Task: estimate the transition-state theory on optB88-vdW//r²SCAN+rVV10 result for HfCl4 adsorbed on clean amorphous HfO2 (1.19 nm² surface unit cell) (remark: not checked against measurements; one patch of a glass that a learned potential made; the adsorbed molecule has a nearly broken bond).
Answer: Arrhenius parameter Ea of molecular desorption at 250 °C 3.30 eV, log10 of the molecular desorption rate constant in s⁻¹ at 150 °C -22.2, log10 of the molecular desorption rate constant in s⁻¹ at 250 °C -14.6, log10 of the molecular desorption rate constant in s⁻¹ at 350 °C -9.5 and log10 of the molecular desorption rate constant in s⁻¹ at 450 °C -5.9

Q: What does rev-vdW-DF2 on r²SCAN+rVV10 geometries give for the reaction Si-O + HF → Si-F + H-O of one molecule with one Si-O bond in Al2SiO5 in non-crystalline form (minimum over the sampled bonds of this type) (remark: the same calculation in r2SCAN+rVV10 missed its lab check on reaction energies; a learned potential made the glass; the search is unsure in glasses with a metal)?
A: The reaction energy relative to the gas-phase molecule and the pristine glass (negative = exothermic) is -0.97 eV.

Q: What does PBE0-D3(BJ)//ωB97X-D3(BJ) give for the gas-phase dissociation Ru(dmpd)2 → Ru(dmpd) + dmpd (dmpd: 2,4-dimethylpentadienyl) (remark: not checked against measurements)?
A: The ΔE_diss(0 K) is 4.59 eV.

Q: What does r²SCAN+rVV10 give for a single adsorbed Co atom on Co(0001) with I coadsorbed at 0.25 ML (remark: this method missed its lab check on metal adatoms; the added element's arrangement is assumed)?
A: The adsorption energy relative to the free atom (negative = bound) is -3.954 eV.

Q: What does transition-state theory on r²SCAN+rVV10 give for the reaction Mo(PhEt)2 → C16H19Mo* + H* (by C-H scission; Mo(PhEt)2 = bis(ethylbenzene)molybdenum) at a full inhibitor layer of (dimethylamino)trimethylsilane (bound by SiMe3(NMe2) → SiC5H14N* + ½ H2; 2.0 per nm²) on Mo (110), bare (at a gas pressure of 10 Pa, in a 1.54 nm² simulation cell) (remark: not checked against measurements; an unconfirmed saddle; with estimated vibrations)?
A: The Arrhenius activation energy referenced to the adsorbed state at 250 °C is 0.90 eV, the log10 of the pre-exponential factor for the reaction from the adsorbed state in s⁻¹ at 250 °C is 12.5, the log10 of the forward rate constant from the adsorbed state (s⁻¹) at 250 °C is 3.7 and the log10 of the rate constant of the reverse reaction in s⁻¹ at 250 °C is 1.2.

Q: What does r²SCAN+rVV10 give for the band of the scissor of NH2 bonded to Ge (one mode per cell) at the reacting site after the step NH3(g) → NH2* + H* (at the two atoms of one dimer (bare Ge and bare Ge)) on (001) face of silicon (2×1 structure, rest of the surface covered with H) (2.4 nm² supercell) (remark: the product may have lower forms)?
A: The wave number (harmonic) is 1549 cm^-1 and the vibrational wavenumber in the harmonic approximation with hydrogen exchanged for deuterium is 1143 cm^-1.

Q: What does LAK on r²SCAN geometries give for an O atom (bonded to 2 Ga and 1 Zn at 1.86 to 2.00 Å) in amorphous oxide of Ga and Zn in the atomic ratio 1:2 (pristine, quenched model 1) (remark: such values missed their lab check; a learned potential made the glass)?
A: The NQCC C_Q for ¹⁷O is 4.72 MHz.

Q: What does ωB97X-D3(BJ) give for gaseous MoCl3(OtBu) (name: (tert-butoxo)trichloromolybdenum)?
A: The θ_max(Cl–Mo–O) is 117 degrees.

Task: estimate the ωB97X-D3(BJ) result for gaseous Pd(allyl)2⁺ (doublet, cation of: bis(allyl)palladium).
Answer: zero-point vibrational energy 3.844 eV

Task: estimate the CCSD(T) with measured sublimation enthalpies and rev-vdW-DF2's formation energy of the solid result for the reaction 3 MoO2Br2(g) + 10 SiCl4(g) + 20 H2(g) → Mo3Si(s) + 3 SiBr2(g) + 6 SiO(g) + 40 HCl(g).
Answer: 298 K reaction enthalpy 35.87 eV

Task: estimate the r2SCAN result for the point defect N_{i} in Ru2 Si1 (Pnma, no. 62) (remark: not checked against measurements).
Answer: relative formation energy of N (most stable site = 0) under extreme Ru-rich conditions, at which a native defect forms at no energy cost 0.00 eV, relative formation energy of N (most stable site = 0) under extreme Si-rich conditions, at which a native defect forms at no energy cost 0.00 eV and formation energy above that of the most favorable N site, for chemical potentials at the middle of their allowed range 0.00 eV

Task: estimate the RPBE ΔSCF on r²SCAN+rVV10 geometries result for a surface Ir atom (bonded to H and 9 Ir, and to C of the adsorbate; level with the adsorbate-free surface's top heavy atom) beside intact adsorbed CoCp2 on bare (111)-oriented iridium surface (at a coverage of 0.98/nm²) (remark: its lab check passed, but had no case like this; partly dissociated, with a bond stretched by over 18%).
Answer: Ir 4f7/2 BE (vs. EF, one-point calibration to experiment) 60.60 eV and ΔBE(Ir 4f7/2) vs. the substrate peak -0.21 eV

Q: What does ωB97M-V/C-PCM//B3LYP-D4 give for the aq. reaction producing CH3COOH + GeF3(OSiH3) from CH3C(O)OOH + GeF3(SiH3) (1 M undissociated species in pure water, implicit solvent only) (remark: checked against only a few measurements)?
A: The Gibbs free energy change for the reaction at 25 °C is -403.0 kJ/mol.

Q: What does PBEsol give for Sm-type Li (remark: not checked against measurements)?
A: The a-axis ρ₀λ figure of merit in the constant-mean-free-path approximation is 9.66 ×10⁻¹⁶ Ω m², the product of bulk resistivity and electron mean free path for current along c, with constant mean free path is 9.51 ×10⁻¹⁶ Ω m² and the direction-averaged ρ₀λ product (constant mean free path approximation) is 9.61 ×10⁻¹⁶ Ω m².

Task: estimate the harmonic transition-state theory on rev-vdW-DF2 result for the surface reaction CH3C(O)2CHC(CH3)O(ads) + O(ads) → CH3C(O)2CHC(CH2)O(ads) + OH(ads) on Ru(10-11) (remark: this method missed its lab check on barriers; the barrier may be too low, as DFT didn't follow the whole path).
Answer: log10 of the forward rate constant in site⁻¹ s⁻¹ at 200 °C and unit coverages 0.7, log10 of the forward rate constant in site⁻¹ s⁻¹ at 300 °C and unit coverages 2.8, log10 of the forward rate constant in site⁻¹ s⁻¹ at 400 °C and unit coverages 4.3 and lg(k_rev/s⁻¹) at 300 °C, site-normalised, unit coverages 3.3

Q: What does r²SCAN+rVV10 give for the etch step (*N)SiF3 + HF(g) → *NH + SiF4(g) (HF breaking the last Si-N back bond; once the site has reacted with 2 HF; the site also has a dative bond to *NH2) on a-Si3N4 surface at coverages of 4.3 nm⁻² for NH2 and 4.3 nm⁻² for NH (initial d(Si–F) = 1.61, 1.61 and 1.63 Å, d(Si–N) = 1.73 and 2.15 Å at the reacting Si, 1.73 Å bond cleaved, 1.16 nm² supercell) (remark: its edge-sharing tetrahedra may be unusually reactive; one patch of a glass that a learned potential made; one site of one small amorphous model; the surface is metastable, as it has a lower form)?
A: The N–H distance of the newly created bond at the product geometry is 1.02 Å.

Q: What does r²SCAN ΔSCF on r²SCAN+rVV10 geometries give for a C atom (bonded to 3 H and Si; C-Si 1.85 Å) of intact adsorbed SiMe2(NMe2)2 on dried amorphous SiO2 substrate with exposed, strained silicon sites and 1.4 × 10¹⁴ free OH groups per cm² (at a coverage of 0.69/nm²) (remark: not checked against measurements; one small patch, and a learned potential made the glass; the surface is metastable, as it has a lower form)?
A: The change in C 1s binding energy from that of C bonded to one Si and 3 H in bis(dimethylamino)dimethylsilane vapour is 1.17 eV, the initial-state C 1s binding-energy shift vs. C bound to 3 H and Si in gas-phase bis(dimethylamino)dimethylsilane is 1.86 eV and the screening contribution to ΔBE(C 1s) relative to C bonded to 3 H and Si in gaseous (CH3)2Si[N(CH3)2]2 is -0.69 eV.

Q: What does ωB97X-D3(BJ) give for gaseous In(OAc)3⁺ (doublet, rearranged, cation of: tris(acetato)indium)?
A: The charge on the In atom from Hirshfeld population analysis (HPA) is 0.86 e and the In Hirshfeld spin population is 0.00.

Task: estimate the rev-vdW-DF2 result for the reaction Ni(iPr-amd)* → Ni(CH3CH(CH3)NC(CH2)NCH(CH3)CH3)* + H* on Ni/Si-terminated NiSi(111) (iPr-amd: N,N'-diisopropylacetamidinate) (remark: this method missed its lab check).
Answer: activation barrier relative to the adsorbed reactant 1.56 eV

Task: estimate the LAK on r²SCAN geometries result for an O atom (bonded to 3 In; 3.16 Å from the defect) at an O vacancy holding one H (charge -1; as H on metal; the missing O was bonded to 1 In and 2 Ga; nearest metals Ga at 1.9 Å, Ga at 2.1 Å, In at 2.2 Å, In at 3.5 Å and Ga at 3.7 Å) in amorphous oxide of In and Ga in the atomic ratio 1:1 (remark: such values missed their lab check; a learned potential made the glass; metals trap two of the electrons, and in HSE06 such forms are almost never as stable as charge +1).
Answer: NQCC C_Q for ¹⁷O 4.24 MHz

Q: What does r²SCAN-D4//ωB97X-D3(BJ) give for the gas-phase ion-pair formation e⁻ + InMeI → InI⁺ + CH3⁻ + e⁻ (remark: not checked against measurements)?
A: The 0 K thermochemical limit for the reaction is 9.49 eV.

Task: estimate the PBEsol result for the C40 VSi2(0001) / 7 atomic planes of Ta-terminated rock-salt TaN(111) / C40 VSi2(0001) junction (layers named in order from the bottom, domain matching 3:7:3 in surface cells, strain within 3.1%, close-packed rows offset in azimuth by 18° then 18° relative to the preceding layer) (remark: the same calculation in r2SCAN missed its lab check; an idealized interface).
Answer: work of adhesion between the TaN and the upper VSi2 5.00 J/m²

Q: What does rev-vdW-DF2 give for Br-substituted NiSi2(111) (Si-terminated, one Si → Br, site depth 4.6 Å)?
A: The height of Br relative to the top atomic plane of the clean surface is -4.48 Å, the Br offset from the lattice site is 0.13 Å, the shortest d(Br–Ni) is 2.44 Å, the shortest d(Br–Si) is 2.84 Å, the partial charge on Br from Bader analysis is -0.32 e and the maximum displacement of the host atoms is 0.23 Å.

Task: estimate the ωB97X-D3(BJ) result for the transition state of the gas-phase reaction HfCl4 + SiH3NHSiH3 → Hf(N(SiH3)2)Cl3 + HCl (singlet path; second reactant: a molecular model of an imide bridge; surface modeled: silicon nitride) (remark: another of the model's groups binds in the highest saddle, which may lie too low).
Answer: r_H–Cl (forming bond) 1.35 Å and Mayer bond order (MBO) of the H–Cl bond being formed 0.81

Q: What does harmonic transition-state theory on r²SCAN+rVV10//rev-vdW-DF2 give for decomposition of adsorbed CF3CO to adsorbed CF3 and adsorbed CO on Rh(111) with 4.0 preadsorbed I atoms per nm² (1.01 nm² surface supercell) (remark: the same calculation in rev-vdW-DF2 missed its lab check on clean surfaces' barriers; the slab's lower magnetic state isn't used)?
A: The log10 of the forward rate constant in s⁻¹ at 200 °C is -1.8, the log10 of the forward rate constant in s⁻¹ at 300 °C is 0.9, the log10 of the forward rate constant in s⁻¹ at 400 °C is 2.8 and the lg(k_rev/s⁻¹) at 300 °C, site-normalised, unit coverages is -8.7.

Task: estimate the r2SCAN result for the H_{i}–F_{O} center in O4 Si1 Zr1 (I4_1/amd, no. 141) (charge -1, C1 symmetry, local vibrational mode: the 3rd highest of 4, a bend or wag of H across its bond to Si, in a phonon gap).
Answer: KE(defect H)/KE(mode) 0.49, squared amplitude of the normalized mass-weighted eigenvector on an O atom close to the defect 0.18, kinetic energy distribution (KED) fraction for one silicon atom 1.46 Å from the defect's hydrogen 0.16 and angle between the c axis and the displacement of the defect H atom 46 degrees

Task: estimate the DD-r²SCAN result for the point defect Ge_{Hf} in Hf1 O4 Si1 (I4_1/amd, no. 141) (most stable configuration of each charge state) (remark: the supercell may bias an open shell's anisotropy; not checked against measurements).
Answer: min eig(Pij), elastic dipole tensor, q = +1, EF − E_VBM = 0 (positive for expansion) -19.0 eV, intermediate principal double-force moment of the defect (elastic dipole, positive = expansive), charge +1, Fermi level at the top of the valence band -12.5 eV and largest principal elastic dipole component, q = +1, Fermi level referenced to and set at the VBM (positive sign for lattice dilation) 1.7 eV

Q: What does PBEsol on r²SCAN+rVV10 geometries give for a free-standing (001) film of 6 cation layers cut from anatase (I41/amd) TiO2 (2×2 cell, with 1 × (O replaced by 2 Cl) on each face per 57 Å² cell) (remark: not checked against measurements; these methods wrongly put other TiO2 phases below rutile)?
A: The energy relative to the bulk rutile (P42/mnm) phase and free HCl and H2O at 0 K is 127.4 meV per cation and the bulk energy difference ΔE (parent crystal minus P42/mnm rutile) is -63.4 meV per cation.

Task: estimate the rev-vdW-DF2 on r²SCAN+rVV10 geometries result for the reaction P-O + H2O → P-OH + H-O of one molecule with one P-O bond in borophosphosilicate glass with three B and two P to 14 Si (modelled as Si28B6P4O75) (at one 1.57 Å bond picked for a low transition state, with the attacked P bonded to 4 O, and the leaving O to 1 P and 1 Si at an angle of 128° to the bond) (remark: barely checked against measurements; the glass is a bond-switching model; probably about 0.2 eV too low, to judge by coupled cluster on molecules; the highest of 2 saddles; the H passes by way of another atom; a higher saddle may lie on the way).
Answer: relative TS energy ΔETS (w.r.t. the gas-phase reactant and guest-free glass) 0.81 eV and reaction barrier measured from the molecule's most stable state beside the bond 1.21 eV

Task: estimate the r²SCAN+rVV10 result for MeOH adsorbed on hydroxylated wurtzite ZnO(10-10), with 3.0 terminal OH, 3.0 bridging OH and 3.0 H2O per nm² (molecular adsorption, coverage 0.75 nm⁻²).
Answer: substrate deformation energy E_def,sub 0.41 eV, distortion energy of the adsorbate, E_dist,ads 0.06 eV, E_int between the deformed adsorbate and surface -1.19 eV, nonlocal correlation contribution to the adsorption energy (dispersion) -0.17 eV, ΔE_ZPE on adsorption 0.05 eV and highest harmonic wavenumber of the adsorbate 3104 cm^-1

Task: estimate the r²SCAN-D4/SMD//B3LYP-D4 result for the aqueous cleavage of the Hf-O bond of Hf(OH)3-OAl(OH)2(H2O) (a cluster model of doped or mixed HfO2) by HCl (3 additional explicit water molecules, 1 M preassociated etchant, incoming ligand binds to the metal first) (remark: this method missed its lab check; the metal has fewer neighbors than in many solids, so may react far more easily than its film; the metal may hold too few waters; ωB97M-V's barriers on metals are below measured ones; forms with a further bridge, which can be much lower, were left out).
Answer: largest free energy barrier at 25 °C measured from the reactants or any preceding minimum 53.9 kJ/mol and log10 k (Eyring, per bond, k in s⁻¹, 25 °C, 1 M preassociated etchant) 3.4

Task: estimate the rev-vdW-DF2 result for the reaction 3/2 MoSi2(s) + MoF6(g) → 1/2 Mo5Si3(s) + 3/2 SiF4(g) (remark: this method missed its lab check, putting depositions too far uphill).
Answer: ΔE_rxn (electronic) -5.40 eV, free energy of reaction, ΔGr, at 200 °C and a partial pressure of 1 bar for each gas -5.75 eV, free energy of reaction, ΔGr, at 300 °C and a partial pressure of 1 bar for each gas -5.83 eV and free energy of reaction, ΔGr, at 400 °C and a partial pressure of 1 bar for each gas -5.90 eV